Relaxed structures from a DFT study of these cases:
- a layer of atomic N on the Cu(100) surface; 5.1 N atoms/nm²
- subsurface interstitial N under the Cu(100) surface
- inward diffusion of N at the Cu(100) surface
- outward diffusion of N at the Cu(100) surface
- the transition state for diffusion of N into the Cu(100) surface

They can include metastable forms, forms that only their symmetry keeps from distorting, and reference structures, such as a clean host or a free molecule. Many lattices were held, and may come from another functional. Learned potentials proposed many of the starting structures, and made any amorphous part.

A slab (63 Cu and 3 N atoms), relaxed in rev-vdW-DF2 with the first 18 atoms held:
66
Lattice="7.6515 0 0 0 7.6515 0 0 0 24.3" pbc="T T F"
Cu 1.275 1.275 5.5
Cu 3.826 1.275 5.5
Cu 6.376 1.275 5.5
Cu 1.275 3.826 5.5
Cu 3.826 3.826 5.5
Cu 6.376 3.826 5.5
Cu 1.275 6.376 5.5
Cu 3.826 6.376 5.5
Cu 6.376 6.376 5.5
Cu 0 0 7.303
Cu 2.55 0 7.303
Cu 5.101 0 7.303
Cu 0 2.55 7.303
Cu 2.55 2.55 7.303
Cu 5.101 2.55 7.303
Cu 0 5.101 7.303
Cu 2.55 5.101 7.303
Cu 5.101 5.101 7.303
Cu 1.275 1.275 9.116
Cu 3.823 1.274 9.116
Cu 6.378 1.278 9.117
Cu 1.274 3.823 9.116
Cu 3.828 3.828 9.116
Cu 6.376 3.826 9.116
Cu 1.278 6.378 9.117
Cu 3.826 6.376 9.116
Cu 6.374 6.374 9.117
Cu 2.551 0 10.921
Cu 5.103 0.002 10.928
Cu 0.001 2.55 10.921
Cu 5.1 2.549 10.929
Cu 2.553 2.552 10.929
Cu 0.002 5.102 10.928
Cu 2.549 5.099 10.929
Cu 5.101 5.101 10.92
Cu 7.65 7.649 10.928
Cu 1.277 1.276 12.737
Cu 3.824 1.273 12.743
Cu 6.379 1.277 12.741
Cu 1.274 3.824 12.743
Cu 3.828 3.827 12.744
Cu 6.376 3.825 12.738
Cu 1.278 6.378 12.741
Cu 3.826 6.375 12.738
Cu 6.374 6.373 12.74
Cu 0.003 0.002 14.547
Cu 2.551 0.001 14.544
Cu 0.002 2.55 14.544
Cu 5.101 5.099 14.544
Cu 7.648 5.101 14.549
Cu 5.102 7.647 14.549
Cu 2.548 2.547 14.551
Cu 5.106 2.549 14.55
Cu 2.551 5.105 14.55
Cu 6.35 1.234 16.324
Cu 3.871 1.306 16.323
Cu 3.786 3.785 16.322
Cu 1.307 3.869 16.323
Cu 1.235 6.348 16.324
Cu 6.41 6.409 16.325
Cu 1.285 1.283 16.624
Cu 6.372 3.82 16.623
Cu 3.822 6.37 16.623
N 2.554 0.001 16.793
N 0.003 2.552 16.793
N 5.098 5.096 16.791

A slab (63 Cu and 3 N atoms), relaxed in rev-vdW-DF2 with the first 18 atoms held:
66
Lattice="7.6515 0 0 0 7.6515 0 0 0 24.3" pbc="T T F"
Cu 1.275 1.275 5.5
Cu 3.826 1.275 5.5
Cu 6.376 1.275 5.5
Cu 1.275 3.826 5.5
Cu 3.826 3.826 5.5
Cu 6.376 3.826 5.5
Cu 1.275 6.376 5.5
Cu 3.826 6.376 5.5
Cu 6.376 6.376 5.5
Cu 0 0 7.303
Cu 2.55 0 7.303
Cu 5.101 0 7.303
Cu 0 2.55 7.303
Cu 2.55 2.55 7.303
Cu 5.101 2.55 7.303
Cu 0 5.101 7.303
Cu 2.55 5.101 7.303
Cu 5.101 5.101 7.303
Cu 1.278 1.273 9.116
Cu 3.826 1.275 9.116
Cu 6.374 1.278 9.116
Cu 1.274 3.828 9.116
Cu 3.828 3.823 9.116
Cu 6.376 3.826 9.116
Cu 1.275 6.376 9.116
Cu 3.823 6.378 9.116
Cu 6.378 6.374 9.116
Cu 2.55 0 10.92
Cu 7.65 0.002 10.928
Cu 0.002 2.549 10.928
Cu 2.549 2.552 10.928
Cu 5.101 2.55 10.92
Cu 0 5.101 10.92
Cu 2.552 5.099 10.928
Cu 5.099 5.103 10.928
Cu 5.103 7.649 10.928
Cu 1.278 1.273 12.74
Cu 3.826 1.276 12.737
Cu 6.373 1.279 12.74
Cu 1.273 3.828 12.742
Cu 3.828 3.823 12.743
Cu 6.375 3.826 12.737
Cu 1.276 6.375 12.736
Cu 3.824 6.378 12.742
Cu 6.379 6.373 12.741
Cu 5.102 0.004 14.547
Cu 2.55 2.546 14.548
Cu 7.648 2.55 14.546
Cu 5.1 2.551 14.545
Cu 0.001 5.101 14.545
Cu 2.548 5.103 14.548
Cu 5.105 5.101 14.548
Cu 0.002 7.65 14.546
Cu 2.55 7.65 14.545
Cu 6.412 1.242 16.324
Cu 1.235 1.305 16.323
Cu 1.307 3.781 16.322
Cu 3.784 3.866 16.321
Cu 3.87 6.342 16.322
Cu 6.346 6.418 16.323
Cu 3.823 1.278 16.621
Cu 6.371 3.83 16.621
Cu 1.282 6.369 16.622
N 5.097 2.554 16.786
N 0.001 5.099 16.788
N 2.553 7.649 16.787

A slab (63 Cu and 3 N atoms), relaxed in rev-vdW-DF2 with the first 18 atoms held:
66
Lattice="7.6515 0 0 0 7.6515 0 0 0 24.3" pbc="T T F"
Cu 1.275 1.275 5.5
Cu 3.826 1.275 5.5
Cu 6.376 1.275 5.5
Cu 1.275 3.826 5.5
Cu 3.826 3.826 5.5
Cu 6.376 3.826 5.5
Cu 1.275 6.376 5.5
Cu 3.826 6.376 5.5
Cu 6.376 6.376 5.5
Cu 0 0 7.303
Cu 2.55 0 7.303
Cu 5.101 0 7.303
Cu 0 2.55 7.303
Cu 2.55 2.55 7.303
Cu 5.101 2.55 7.303
Cu 0 5.101 7.303
Cu 2.55 5.101 7.303
Cu 5.101 5.101 7.303
Cu 1.275 1.275 9.112
Cu 3.821 1.275 9.111
Cu 6.38 1.275 9.111
Cu 1.275 3.822 9.11
Cu 3.826 3.827 9.114
Cu 6.375 3.827 9.114
Cu 1.275 6.38 9.11
Cu 3.826 6.375 9.114
Cu 6.376 6.376 9.114
Cu 0.001 0.001 10.921
Cu 2.549 0.001 10.92
Cu 5.101 0.004 10.915
Cu 0 2.549 10.917
Cu 2.55 2.549 10.917
Cu 5.101 2.546 10.92
Cu 0.003 5.101 10.915
Cu 2.547 5.101 10.914
Cu 5.101 5.101 10.924
Cu 1.275 1.272 12.735
Cu 3.821 1.271 12.727
Cu 6.38 1.27 12.727
Cu 1.276 3.831 12.726
Cu 3.818 3.829 12.721
Cu 6.382 3.829 12.721
Cu 1.276 6.373 12.725
Cu 3.82 6.376 12.72
Cu 6.381 6.376 12.721
Cu 5.102 0.003 14.511
Cu 2.558 2.553 14.521
Cu 5.1 2.553 14.516
Cu 7.642 2.552 14.521
Cu 5.102 5.094 14.497
Cu 0.014 5.114 14.55
Cu 2.539 5.114 14.55
Cu 0.016 7.631 14.559
Cu 2.537 7.631 14.558
Cu 1.275 1.304 16.28
Cu 3.81 1.277 16.263
Cu 6.388 1.276 16.262
Cu 1.277 3.781 16.257
Cu 3.821 6.421 16.333
Cu 6.383 6.421 16.333
Cu 3.787 3.783 16.352
Cu 6.418 3.783 16.351
Cu 1.277 6.403 16.424
N 5.102 5.086 16.806
N 1.281 6.262 18.39
N 1.284 6.201 19.509

A slab (63 Cu and 3 N atoms), relaxed in rev-vdW-DF2 with the first 18 atoms held:
66
Lattice="7.6515 0 0 0 7.6515 0 0 0 24.3" pbc="T T F"
Cu 1.275 1.275 5.5
Cu 3.826 1.275 5.5
Cu 6.376 1.275 5.5
Cu 1.275 3.826 5.5
Cu 3.826 3.826 5.5
Cu 6.376 3.826 5.5
Cu 1.275 6.376 5.5
Cu 3.826 6.376 5.5
Cu 6.376 6.376 5.5
Cu 0 0 7.303
Cu 2.55 0 7.303
Cu 5.101 0 7.303
Cu 0 2.55 7.303
Cu 2.55 2.55 7.303
Cu 5.101 2.55 7.303
Cu 0 5.101 7.303
Cu 2.55 5.101 7.303
Cu 5.101 5.101 7.303
Cu 1.278 1.274 9.117
Cu 3.824 1.273 9.114
Cu 6.377 1.282 9.118
Cu 1.278 3.824 9.119
Cu 3.827 3.822 9.115
Cu 6.378 3.833 9.117
Cu 1.27 6.375 9.118
Cu 3.824 6.37 9.114
Cu 6.379 6.377 9.12
Cu 7.643 0.014 10.929
Cu 2.565 2.534 10.931
Cu 0.013 2.559 10.925
Cu 5.106 2.558 10.921
Cu 0 5.11 10.941
Cu 2.553 5.091 10.928
Cu 5.095 5.106 10.926
Cu 2.545 7.632 10.92
Cu 5.096 7.644 10.922
Cu 3.844 1.204 12.704
Cu 6.382 1.337 12.729
Cu 1.305 3.794 12.731
Cu 3.848 3.824 12.748
Cu 6.397 3.856 12.743
Cu 1.282 6.381 12.721
Cu 6.314 6.423 12.743
Cu 1.282 1.262 12.763
Cu 3.785 6.333 12.809
Cu 7.628 5.231 14.422
Cu 7.535 0.098 14.497
Cu 2.694 2.359 14.494
Cu 5.144 2.588 14.477
Cu 5.009 0.071 14.613
Cu 0.137 2.611 14.711
Cu 2.571 4.87 14.658
Cu 5.104 5.154 14.654
Cu 2.449 7.495 14.653
N 0.915 4.22 15.873
Cu 6.141 1.584 16.417
Cu 1.292 5.97 16.535
Cu 6.425 6.751 16.473
Cu 0.795 0.85 16.599
Cu 3.654 1.244 16.557
Cu 4.42 3.531 16.627
Cu 6.836 4.192 16.588
Cu 2.05 3.052 16.745
Cu 3.814 6.299 16.7
N 5.283 5.208 16.789
N 2.384 7.492 16.752

A slab (63 Cu and 3 N atoms), relaxed in rev-vdW-DF2 with the first 18 atoms held:
66
Lattice="7.6515 0 0 0 7.6515 0 0 0 24.3" pbc="T T F"
Cu 1.275 1.275 5.5
Cu 3.826 1.275 5.5
Cu 6.376 1.275 5.5
Cu 1.275 3.826 5.5
Cu 3.826 3.826 5.5
Cu 6.376 3.826 5.5
Cu 1.275 6.376 5.5
Cu 3.826 6.376 5.5
Cu 6.376 6.376 5.5
Cu 0 0 7.303
Cu 2.55 0 7.303
Cu 5.101 0 7.303
Cu 0 2.55 7.303
Cu 2.55 2.55 7.303
Cu 5.101 2.55 7.303
Cu 0 5.101 7.303
Cu 2.55 5.101 7.303
Cu 5.101 5.101 7.303
Cu 1.276 1.279 9.116
Cu 3.826 1.271 9.116
Cu 6.38 1.276 9.118
Cu 1.275 3.825 9.112
Cu 3.831 3.819 9.116
Cu 6.381 3.823 9.116
Cu 1.268 6.382 9.117
Cu 3.824 6.373 9.119
Cu 6.374 6.373 9.119
Cu 2.536 0.002 10.923
Cu 7.647 0.01 10.929
Cu 2.561 2.549 10.925
Cu 5.114 2.539 10.927
Cu 0.019 2.563 10.927
Cu 0.001 5.106 10.93
Cu 2.543 5.1 10.915
Cu 5.102 5.078 10.919
Cu 5.092 7.637 10.927
Cu 3.822 1.255 12.729
Cu 6.398 1.289 12.706
Cu 3.874 3.782 12.749
Cu 1.316 3.871 12.719
Cu 3.765 6.316 12.709
Cu 6.354 6.343 12.711
Cu 1.286 1.308 12.777
Cu 6.4 3.804 12.785
Cu 1.23 6.439 12.774
Cu 4.993 7.506 14.362
Cu 2.72 2.55 14.545
Cu 2.513 5.099 14.533
Cu 2.439 0 14.64
Cu 7.531 0.154 14.618
Cu 0.211 2.715 14.577
Cu 5.033 4.93 14.621
Cu 7.616 5.227 14.55
Cu 5.331 2.384 14.711
N 5.965 0.702 15.911
Cu 1.39 3.964 16.403
Cu 4.168 0.795 16.518
Cu 3.845 3.416 16.545
Cu 6.657 4.093 16.513
Cu 0.952 6.431 16.461
Cu 6.015 6.52 16.462
Cu 1.931 1.689 16.729
Cu 7.234 1.79 16.736
N 2.46 7.55 16.744
N 5 4.899 16.761
Cu 3.482 5.983 16.754

A slab (63 Cu and 3 N atoms), relaxed in rev-vdW-DF2 with the first 18 atoms held:
66
Lattice="7.6515 0 0 0 7.6515 0 0 0 24.3" pbc="T T F"
Cu 1.275 1.275 5.5
Cu 3.826 1.275 5.5
Cu 6.376 1.275 5.5
Cu 1.275 3.826 5.5
Cu 3.826 3.826 5.5
Cu 6.376 3.826 5.5
Cu 1.275 6.376 5.5
Cu 3.826 6.376 5.5
Cu 6.376 6.376 5.5
Cu 0 0 7.303
Cu 2.55 0 7.303
Cu 5.101 0 7.303
Cu 0 2.55 7.303
Cu 2.55 2.55 7.303
Cu 5.101 2.55 7.303
Cu 0 5.101 7.303
Cu 2.55 5.101 7.303
Cu 5.101 5.101 7.303
Cu 1.274 1.276 9.117
Cu 3.826 1.276 9.115
Cu 6.378 1.272 9.115
Cu 1.278 3.823 9.115
Cu 3.823 3.824 9.117
Cu 6.375 3.826 9.118
Cu 1.274 6.375 9.115
Cu 3.825 6.376 9.117
Cu 6.377 6.378 9.118
Cu 0.007 0.002 10.94
Cu 2.549 -0.001 10.926
Cu 5.103 0.003 10.93
Cu 0.008 2.541 10.922
Cu 2.547 2.541 10.939
Cu 5.091 2.54 10.929
Cu 0.009 5.11 10.93
Cu 2.546 5.097 10.929
Cu 5.093 5.108 10.927
Cu 6.376 3.822 12.658
Cu 3.807 6.389 12.742
Cu 1.286 1.26 12.778
Cu 3.815 1.255 12.76
Cu 6.381 1.256 12.756
Cu 1.291 3.814 12.756
Cu 3.79 3.816 12.753
Cu 1.292 6.382 12.759
Cu 6.38 6.407 12.751
Cu 2.559 2.534 14.624
Cu 5.016 2.459 14.616
N 6.376 3.819 14.579
Cu 2.56 5.1 14.611
Cu 0.085 5.178 14.614
Cu 5.011 5.188 14.553
Cu 0.013 7.631 14.622
Cu 2.576 7.621 14.606
Cu 5.097 7.634 14.61
Cu 0.078 2.457 14.651
Cu 6.384 1.21 16.394
Cu 3.848 1.289 16.443
Cu 1.321 3.806 16.393
Cu 1.261 6.347 16.442
Cu 1.238 1.299 16.499
Cu 3.829 3.8 16.463
Cu 6.402 6.356 16.463
Cu 6.454 3.73 16.615
Cu 3.864 6.345 16.8
N 2.546 0.001 16.942
N 5.153 5.041 17.1

A slab (63 Cu and 3 N atoms), relaxed in rev-vdW-DF2 with the first 18 atoms held:
66
Lattice="7.6515 0 0 0 7.6515 0 0 0 24.3" pbc="T T F"
Cu 1.275 1.275 5.5
Cu 3.826 1.275 5.5
Cu 6.376 1.275 5.5
Cu 1.275 3.826 5.5
Cu 3.826 3.826 5.5
Cu 6.376 3.826 5.5
Cu 1.275 6.376 5.5
Cu 3.826 6.376 5.5
Cu 6.376 6.376 5.5
Cu 0 0 7.303
Cu 2.55 0 7.303
Cu 5.101 0 7.303
Cu 0 2.55 7.303
Cu 2.55 2.55 7.303
Cu 5.101 2.55 7.303
Cu 0 5.101 7.303
Cu 2.55 5.101 7.303
Cu 5.101 5.101 7.303
Cu 1.277 1.272 9.119
Cu 3.824 1.275 9.121
Cu 6.373 1.27 9.112
Cu 1.278 3.827 9.112
Cu 3.827 3.822 9.121
Cu 6.375 3.825 9.119
Cu 1.273 6.375 9.121
Cu 3.826 6.374 9.119
Cu 6.378 6.373 9.121
Cu 2.544 0 10.94
Cu 0 2.544 10.91
Cu 2.547 2.546 10.937
Cu 5.104 2.544 10.936
Cu 0.002 5.093 10.937
Cu 2.549 5.094 10.932
Cu 5.107 5.091 10.941
Cu 5.103 7.648 10.933
Cu 7.649 7.649 10.937
Cu 3.825 1.291 12.749
Cu 3.826 3.791 12.75
Cu 3.825 6.367 12.718
Cu 1.243 1.295 12.757
Cu 6.382 1.277 12.756
Cu 1.269 3.806 12.756
Cu 6.408 3.787 12.757
Cu 1.249 6.364 12.75
Cu 6.4 6.37 12.75
Cu 2.457 0.073 14.529
Cu 5.193 5.006 14.531
Cu 5.167 0.064 14.6
Cu 0 2.54 14.63
Cu 5.099 2.527 14.62
Cu 2.552 2.551 14.619
Cu 2.482 5.015 14.602
Cu 0.019 5.091 14.62
Cu 7.63 7.641 14.62
N 3.825 6.365 14.711
Cu 6.374 1.279 16.394
Cu 1.278 3.797 16.394
Cu 1.214 1.302 16.483
Cu 3.792 1.299 16.461
Cu 3.86 3.773 16.463
Cu 6.437 3.772 16.485
Cu 6.411 6.35 16.461
Cu 1.235 6.378 16.46
Cu 3.822 6.359 16.906
N 2.488 0.037 17.088
N 5.161 5.036 17.089

A slab (63 Cu and 3 N atoms), relaxed in rev-vdW-DF2 with the first 18 atoms held:
66
Lattice="7.6515 0 0 0 7.6515 0 0 0 24.3" pbc="T T F"
Cu 1.275 1.275 5.5
Cu 3.826 1.275 5.5
Cu 6.376 1.275 5.5
Cu 1.275 3.826 5.5
Cu 3.826 3.826 5.5
Cu 6.376 3.826 5.5
Cu 1.275 6.376 5.5
Cu 3.826 6.376 5.5
Cu 6.376 6.376 5.5
Cu 0 0 7.303
Cu 2.55 0 7.303
Cu 5.101 0 7.303
Cu 0 2.55 7.303
Cu 2.55 2.55 7.303
Cu 5.101 2.55 7.303
Cu 0 5.101 7.303
Cu 2.55 5.101 7.303
Cu 5.101 5.101 7.303
Cu 1.279 1.271 9.116
Cu 3.824 1.277 9.118
Cu 6.371 1.269 9.111
Cu 1.28 3.83 9.111
Cu 3.828 3.823 9.118
Cu 6.373 3.828 9.116
Cu 1.273 6.377 9.118
Cu 3.826 6.375 9.116
Cu 6.378 6.373 9.118
Cu 0 2.547 10.863
Cu 2.573 2.548 10.939
Cu 5.079 2.548 10.939
Cu 0 5.12 10.939
Cu 2.561 5.11 10.926
Cu 5.093 5.108 10.931
Cu 0 7.625 10.939
Cu 2.559 7.64 10.931
Cu 5.09 7.638 10.926
Cu 1.36 1.188 12.801
Cu 6.285 1.182 12.785
Cu 3.821 1.251 12.784
N 0 2.548 12.82
Cu 3.831 3.846 12.785
Cu 1.368 3.912 12.785
Cu 6.29 3.905 12.8
Cu 1.296 6.377 12.785
Cu 3.825 6.373 12.778
Cu 6.355 6.367 12.785
Cu 5.07 2.53 14.636
Cu 2.583 2.56 14.636
Cu 0.016 5.127 14.634
Cu 2.574 5.121 14.637
Cu 5.094 5.104 14.646
Cu 2.557 7.638 14.645
Cu 5.077 7.621 14.636
Cu 7.635 7.614 14.635
Cu 0.001 2.545 14.742
Cu 6.35 1.239 16.382
Cu 3.846 1.317 16.448
Cu 3.807 3.769 16.449
Cu 1.303 3.855 16.382
Cu 1.223 6.359 16.45
Cu 6.425 6.385 16.448
Cu 1.193 1.361 16.521
Cu 6.461 3.733 16.52
Cu 3.823 6.369 16.715
N 2.508 0.039 16.868
N 5.142 5.051 16.866

A slab (63 Cu and 3 N atoms), relaxed in rev-vdW-DF2 with the first 18 atoms held:
66
Lattice="7.6515 0 0 0 7.6515 0 0 0 24.3" pbc="T T F"
Cu 1.275 1.275 5.5
Cu 3.826 1.275 5.5
Cu 6.376 1.275 5.5
Cu 1.275 3.826 5.5
Cu 3.826 3.826 5.5
Cu 6.376 3.826 5.5
Cu 1.275 6.376 5.5
Cu 3.826 6.376 5.5
Cu 6.376 6.376 5.5
Cu 0 0 7.303
Cu 2.55 0 7.303
Cu 5.101 0 7.303
Cu 0 2.55 7.303
Cu 2.55 2.55 7.303
Cu 5.101 2.55 7.303
Cu 0 5.101 7.303
Cu 2.55 5.101 7.303
Cu 5.101 5.101 7.303
Cu 1.283 1.282 9.111
Cu 3.825 1.276 9.119
Cu 6.37 1.284 9.108
Cu 1.275 3.822 9.117
Cu 3.826 3.823 9.117
Cu 6.379 3.824 9.12
Cu 1.281 6.371 9.111
Cu 3.826 6.375 9.119
Cu 6.372 6.37 9.114
Cu 0.005 0.007 10.853
Cu 0.002 2.571 10.933
Cu 2.563 2.556 10.94
Cu 5.089 2.562 10.937
Cu 0.002 5.079 10.937
Cu 2.561 5.088 10.931
Cu 5.093 5.089 10.933
Cu 2.572 7.647 10.937
Cu 5.08 7.65 10.927
N 7.647 0.002 12.798
Cu 3.822 1.285 12.794
Cu 1.364 1.35 12.812
Cu 6.281 1.357 12.789
Cu 1.301 3.82 12.779
Cu 3.838 3.833 12.787
Cu 6.365 3.824 12.793
Cu 1.366 6.29 12.797
Cu 6.286 6.288 12.791
Cu 3.828 6.361 12.785
Cu 5.091 2.548 14.641
Cu 0.003 2.56 14.637
Cu 2.57 2.567 14.639
Cu 0.024 5.066 14.64
Cu 2.579 5.093 14.642
Cu 5.107 5.092 14.652
Cu 2.588 7.64 14.65
Cu 5.073 7.633 14.654
Cu 7.642 7.611 14.738
Cu 6.363 1.267 16.386
Cu 1.293 3.816 16.389
Cu 3.853 1.329 16.454
Cu 1.202 1.352 16.502
Cu 6.467 3.727 16.507
Cu 3.81 3.78 16.451
Cu 1.263 6.326 16.453
Cu 6.444 6.375 16.474
Cu 3.846 6.372 16.734
N 2.524 0.035 16.871
N 5.157 5.047 16.883

A slab (63 Cu and 3 N atoms), relaxed in rev-vdW-DF2 with the first 18 atoms held:
66
Lattice="7.6515 0 0 0 7.6515 0 0 0 24.3" pbc="T T F"
Cu 1.275 1.275 5.5
Cu 3.826 1.275 5.5
Cu 6.376 1.275 5.5
Cu 1.275 3.826 5.5
Cu 3.826 3.826 5.5
Cu 6.376 3.826 5.5
Cu 1.275 6.376 5.5
Cu 3.826 6.376 5.5
Cu 6.376 6.376 5.5
Cu 0 0 7.303
Cu 2.55 0 7.303
Cu 5.101 0 7.303
Cu 0 2.55 7.303
Cu 2.55 2.55 7.303
Cu 5.101 2.55 7.303
Cu 0 5.101 7.303
Cu 2.55 5.101 7.303
Cu 5.101 5.101 7.303
Cu 1.277 1.274 9.118
Cu 3.819 1.282 9.115
Cu 6.382 1.28 9.115
Cu 1.277 3.827 9.114
Cu 3.829 3.825 9.119
Cu 6.375 3.826 9.119
Cu 1.276 6.378 9.119
Cu 3.819 6.368 9.112
Cu 6.384 6.369 9.115
Cu 0.024 -0.001 10.935
Cu 2.532 0.001 10.937
Cu 0.014 2.561 10.925
Cu 2.542 2.563 10.935
Cu 5.103 2.57 10.935
Cu 0.015 5.091 10.935
Cu 2.543 5.093 10.932
Cu 5.103 5.078 10.937
Cu 5.097 7.642 10.86
N 5.104 0 12.815
Cu 1.275 1.297 12.788
Cu 3.741 1.363 12.789
Cu 6.465 1.359 12.776
Cu 1.279 3.831 12.778
Cu 3.812 3.829 12.788
Cu 6.398 3.82 12.787
Cu 3.746 6.292 12.8
Cu 6.463 6.285 12.789
Cu 1.281 6.365 12.788
Cu 2.507 0.018 14.636
Cu 5.103 2.55 14.643
Cu 0.014 2.56 14.64
Cu 2.544 2.58 14.637
Cu 5.115 5.047 14.635
Cu 0.028 5.094 14.637
Cu 2.553 5.108 14.643
Cu 0.008 7.65 14.642
Cu 5.079 7.617 14.756
Cu 3.832 1.335 16.449
Cu 6.379 1.267 16.395
Cu 1.284 3.845 16.394
Cu 1.194 1.376 16.515
Cu 6.466 3.73 16.515
Cu 3.801 3.779 16.451
Cu 1.229 6.363 16.45
Cu 6.439 6.367 16.45
Cu 3.827 6.375 16.686
N 2.51 0.045 16.882
N 5.141 5.051 16.885

A slab (63 Cu and 3 N atoms), relaxed in rev-vdW-DF2 with the first 18 atoms held:
66
Lattice="7.6515 0 0 0 7.6515 0 0 0 24.3" pbc="T T F"
Cu 1.275 1.275 5.5
Cu 3.826 1.275 5.5
Cu 6.376 1.275 5.5
Cu 1.275 3.826 5.5
Cu 3.826 3.826 5.5
Cu 6.376 3.826 5.5
Cu 1.275 6.376 5.5
Cu 3.826 6.376 5.5
Cu 6.376 6.376 5.5
Cu 0 0 7.303
Cu 2.55 0 7.303
Cu 5.101 0 7.303
Cu 0 2.55 7.303
Cu 2.55 2.55 7.303
Cu 5.101 2.55 7.303
Cu 0 5.101 7.303
Cu 2.55 5.101 7.303
Cu 5.101 5.101 7.303
Cu 1.284 1.278 9.117
Cu 3.828 1.279 9.12
Cu 6.384 1.277 9.118
Cu 1.275 3.829 9.119
Cu 3.827 3.821 9.118
Cu 6.376 3.829 9.117
Cu 1.273 6.378 9.115
Cu 3.821 6.375 9.113
Cu 6.375 6.375 9.114
Cu 0.012 0.004 10.921
Cu 5.119 2.544 10.928
Cu 0.014 2.562 10.925
Cu 2.563 2.551 10.94
Cu 2.544 5.106 10.926
Cu 5.087 5.1 10.919
Cu 7.639 5.116 10.93
Cu 2.558 7.647 10.924
Cu 5.098 7.647 10.921
Cu 3.877 1.216 12.74
Cu 1.31 1.298 12.743
Cu 6.445 1.284 12.729
Cu 3.838 3.838 12.718
Cu 1.251 3.859 12.73
Cu 1.281 6.398 12.746
Cu 6.312 6.394 12.704
Cu 6.369 3.833 12.761
Cu 3.788 6.341 12.807
Cu 2.69 2.534 14.418
Cu 0.051 0.042 14.477
Cu 5.205 2.439 14.491
Cu 7.468 5.24 14.49
Cu 5.184 7.566 14.609
Cu 2.617 0.009 14.651
Cu 0.07 2.685 14.71
Cu 4.948 5.007 14.65
Cu 2.33 5.123 14.654
N 1.679 3.469 15.87
Cu 6.699 1.043 16.413
Cu 4.215 1.327 16.47
Cu 3.429 3.848 16.535
Cu 1.665 1.742 16.587
Cu 5.965 3.352 16.583
Cu 6.358 6.207 16.553
Cu 0.993 6.981 16.631
Cu 0.518 4.61 16.744
Cu 3.763 6.37 16.692
N 2.672 0.187 16.802
N 4.952 4.938 16.755

A slab (63 Cu and 3 N atoms), relaxed in rev-vdW-DF2 with the first 18 atoms held:
66
Lattice="7.6515 0 0 0 7.6515 0 0 0 24.3" pbc="T T F"
Cu 1.275 1.275 5.5
Cu 3.826 1.275 5.5
Cu 6.376 1.275 5.5
Cu 1.275 3.826 5.5
Cu 3.826 3.826 5.5
Cu 6.376 3.826 5.5
Cu 1.275 6.376 5.5
Cu 3.826 6.376 5.5
Cu 6.376 6.376 5.5
Cu 0 0 7.303
Cu 2.55 0 7.303
Cu 5.101 0 7.303
Cu 0 2.55 7.303
Cu 2.55 2.55 7.303
Cu 5.101 2.55 7.303
Cu 0 5.101 7.303
Cu 2.55 5.101 7.303
Cu 5.101 5.101 7.303
Cu 1.276 1.274 9.12
Cu 3.829 1.275 9.118
Cu 6.374 1.276 9.115
Cu 1.275 3.828 9.115
Cu 3.826 3.823 9.115
Cu 6.378 3.823 9.118
Cu 1.275 6.373 9.118
Cu 3.827 6.374 9.118
Cu 6.378 6.376 9.115
Cu 5.107 0 10.93
Cu 2.562 2.557 10.929
Cu 5.107 2.555 10.94
Cu 7.646 2.556 10.924
Cu 2.549 5.095 10.93
Cu 5.104 5.096 10.926
Cu 7.646 5.096 10.939
Cu 2.56 7.64 10.928
Cu 7.646 7.639 10.931
Cu 1.281 1.276 12.658
Cu 3.845 6.353 12.742
Cu 3.864 1.276 12.751
Cu 6.365 1.279 12.756
Cu 1.273 3.842 12.758
Cu 3.838 3.838 12.761
Cu 6.368 3.834 12.778
Cu 1.272 6.34 12.753
Cu 6.361 6.362 12.759
Cu 2.641 7.555 14.549
N 1.276 1.268 14.578
Cu 2.639 2.627 14.615
Cu 5.095 2.552 14.623
Cu 2.558 5.106 14.615
Cu 5.077 5.116 14.606
Cu 7.64 5.109 14.624
Cu 5.092 7.638 14.61
Cu 7.565 7.564 14.615
Cu 7.576 2.631 14.651
Cu 6.334 1.277 16.393
Cu 3.809 3.791 16.444
Cu 1.272 3.875 16.394
Cu 6.384 6.39 16.442
Cu 3.828 1.277 16.462
Cu 6.415 3.785 16.499
Cu 1.246 6.383 16.462
Cu 1.201 1.359 16.617
Cu 3.788 6.387 16.811
N 5.108 5.08 16.953
N 2.5 0.043 17.096

A slab (63 Cu and 3 N atoms), relaxed in rev-vdW-DF2 with the first 18 atoms held:
66
Lattice="7.6515 0 0 0 7.6515 0 0 0 24.3" pbc="T T F"
Cu 1.275 1.275 5.5
Cu 3.826 1.275 5.5
Cu 6.376 1.275 5.5
Cu 1.275 3.826 5.5
Cu 3.826 3.826 5.5
Cu 6.376 3.826 5.5
Cu 1.275 6.376 5.5
Cu 3.826 6.376 5.5
Cu 6.376 6.376 5.5
Cu 0 0 7.303
Cu 2.55 0 7.303
Cu 5.101 0 7.303
Cu 0 2.55 7.303
Cu 2.55 2.55 7.303
Cu 5.101 2.55 7.303
Cu 0 5.101 7.303
Cu 2.55 5.101 7.303
Cu 5.101 5.101 7.303
Cu 1.275 1.278 9.117
Cu 3.829 1.283 9.119
Cu 6.378 1.273 9.115
Cu 1.275 3.826 9.116
Cu 3.824 3.825 9.119
Cu 6.374 3.823 9.113
Cu 1.273 6.377 9.12
Cu 3.827 6.376 9.116
Cu 6.375 6.375 9.119
Cu 2.555 0.014 10.895
Cu 5.122 -0.001 10.932
Cu 7.632 0.002 10.935
Cu 2.547 2.581 10.944
Cu 5.117 2.559 10.932
Cu 7.642 2.556 10.929
Cu 2.554 5.086 10.93
Cu 5.105 5.088 10.931
Cu 7.63 5.083 10.925
Cu 1.207 6.299 12.737
Cu 6.402 1.273 12.789
Cu 1.207 1.382 12.806
Cu 3.933 1.367 12.786
Cu 1.231 3.844 12.783
Cu 3.831 3.844 12.783
Cu 6.357 3.802 12.792
Cu 3.924 6.291 12.834
Cu 6.365 6.343 12.763
N 2.571 0.005 12.888
Cu 5.143 2.483 14.608
Cu 2.558 2.703 14.589
Cu 7.591 5.114 14.562
Cu 0.035 7.61 14.562
Cu 0.007 2.561 14.73
Cu 5.033 5.01 14.696
Cu 2.458 5.182 14.695
Cu 5.228 7.585 14.707
Cu 2.659 0.144 14.79
Cu 6.714 1.01 16.49
Cu 0.986 4.144 16.488
Cu 6.515 6.079 16.535
Cu 4.215 1.379 16.591
Cu 1.546 1.762 16.621
Cu 6.158 3.406 16.624
Cu 3.498 3.779 16.565
Cu 1.162 6.72 16.552
Cu 3.855 6.397 16.708
N 2.687 0.219 16.76
N 5.011 4.929 16.779
